Calculated properties

[transition-state theory on r2SCAN+rVV10] amorphous Si₂N₂O functionalized with NH₂ at 1.7/nm², OH at 3.4/nm² and NH at 3.4/nm², reaction N-H* + MoCl5 → N-MoCl4* + HCl at a full inhibitor layer of (dimethylamino)trimethylsilane (bound by SiMe3(NMe2) + H* → SiC3H9* + C2H7N; 2.5 per nm²), less one molecule per cell,, cell footprint 1.18 nm², gas pressure set to 10 Pa (remark: not checked against measurements; its edge-sharing tetrahedra may be unusually reactive; one patch of a glass that a learned potential made; the slab has a lower form; with estimated vibrations): log10 of the prefactor of the reaction from the adsorbed state in s⁻¹ (400 °C) = 11.0, log10 of the rate constant of the reaction from the adsorbed state in s⁻¹ (400 °C) = 4.4
[transition-state theory on r2SCAN+rVV10] bare Mo(110), reaction Mo(CO)6 → Mo(CO)5* + CO* at a full inhibitor layer of butanal (bound by butanal → C4H7O* + ½ H2; 5.9 per nm²), 1.54 nm² cell, gas at 10 Pa (remark: not checked against measurements; from a constrained structure, not a true saddle; with estimated vibrations): log10 of the prefactor of the reaction from the adsorbed state in s⁻¹ (250 °C) = 9.0, log10 of the rate constant of the reaction from the adsorbed state in s⁻¹ (250 °C) = -36.3
[transition-state theory on r2SCAN+rVV10] amorphous SiO₂ with 4.1×10¹⁴ OH/cm², reaction O-[C4H12NSi]* + Hf(NEtMe)4 → O-Hf(NEtMe)3* + [C4H12NSi]NEtMe (Hf(NEtMe)4 = tetrakis(ethylmethylamido)hafnium) at a full inhibitor layer of bis(dimethylamino)dimethylsilane (bound by SiMe2(NMe2)2 + H* → SiC4H12N* + C2H7N; 2.1 per nm²), cell footprint 1.45 nm², gas pressure set to 10 Pa (remark: not checked against measurements; an unconfirmed saddle; one patch of a glass that a learned potential made; the slab has a lower form; with estimated vibrations): log10 of the prefactor of the reaction from the adsorbed state in s⁻¹ (250 °C) = 8.7, log10 of the rate constant of the reaction from the adsorbed state in s⁻¹ (250 °C) = -13.9
[transition-state theory on r2SCAN+rVV10] W (110), bare, reaction Mo(CO)6 → Mo(CO)5* + CO* at a full inhibitor layer of acetic acid (bound by AcOH → C2H3O2* + ½ H2; 7.4 per nm²), cell footprint 1.48 nm², gas pressure set to 10 Pa (remark: not checked against measurements; a structure isn't fully relaxed; from a constrained structure, not a true saddle; the inhibitors move aside, over an unknown barrier; with estimated vibrations): log10 of the prefactor of the reaction from the adsorbed state in s⁻¹ (250 °C) = 10.0, log10 of the rate constant of the reaction from the adsorbed state in s⁻¹ (250 °C) = -46.0
[transition-state theory on r2SCAN+rVV10] amorphous HfO₂ with 6.7×10¹⁴ OH/cm², reaction O-[C5H13O2Si]* + Hf(NMe2)4 → O-Hf(NMe2)3* + [C5H13O2Si]NMe2* (Hf(NMe2)4 = tetrakis(dimethylamido)hafnium) at a full inhibitor layer of trimethoxy(propyl)silane (bound by Si(nPr)(OMe)3 + H* → SiC5H13O2* + CH4O; 2.5 per nm²), cell footprint 1.19 nm², gas pressure set to 10 Pa (remark: not checked against measurements; from a constrained structure, not a true saddle; one patch of a glass that a learned potential made; with estimated vibrations): log10 of the prefactor of the reaction from the adsorbed state in s⁻¹ (250 °C) = 7.5, log10 of the rate constant of the reaction from the adsorbed state in s⁻¹ (250 °C) = -26.0
[transition-state theory on r2SCAN+rVV10] Ru (0001), bare, reaction [C5H14NSi]* + RuCpEt(CO)2 → Et* + [C5H14NSi]Ru(C5H5)(CO)2* (RuCpEt(CO)2 = dicarbonyl(cyclopentadienyl)(ethyl)ruthenium) at a full inhibitor layer of (dimethylamino)trimethylsilane (bound by SiMe3(NMe2) → SiC5H14N* + ½ H2; 1.9 per nm²), cell footprint 1.57 nm², gas pressure set to 10 Pa (remark: not checked against measurements; from a constrained structure, not a true saddle; with estimated vibrations): log10 of the prefactor of the reaction from the adsorbed state in s⁻¹ (250 °C) = 11.0, log10 of the rate constant of the reaction from the adsorbed state in s⁻¹ (250 °C) = -20.2
[transition-state theory on r2SCAN+rVV10] TiN(100) (clean surface), reaction RuCp2 → Ru(C5H5)* + C5H5* (RuCp2 = bis(cyclopentadienyl)ruthenium), cell footprint 1.16 nm², gas pressure set to 10 Pa (remark: this method missed its lab check on sticking probabilities; a structure isn't fully relaxed; with estimated vibrations): log10 of the prefactor of the reaction from the adsorbed state in s⁻¹ (250 °C) = 12.4, log10 of the rate constant of the reaction from the adsorbed state in s⁻¹ (250 °C) = -8.3
[transition-state theory on r2SCAN+rVV10] Cu (111), bare, reaction Ru(EtCp)2 → Ru(EtCp)* + EtCp* (Ru(EtCp)2 = bis(ethylcyclopentadienyl)ruthenium) at a full inhibitor layer of trichloro(propyl)silane (bound by Si(nPr)Cl3 → SiC3H7Cl2* + Cl*; 2.0 per nm²), cell footprint 1.48 nm², gas pressure set to 10 Pa (remark: not checked against measurements; a surface atom is drawn up, over an unknown barrier; from a constrained structure, not a true saddle; the inhibitors move aside, over an unknown barrier; with estimated vibrations): log10 of the prefactor of the reaction from the adsorbed state in s⁻¹ (250 °C) = 13.9, log10 of the rate constant of the reaction from the adsorbed state in s⁻¹ (250 °C) = -12.0